Crystal	Symmetry	Theory	Remark	Energy of mixing from AlSiP and AlSiAs in the P3m1 structure [meV/atom]
Al2Si2AsP	Cm	HSE06 hybrid DFT	doubtful: it includes the strain energy of another functional's geometry	1.550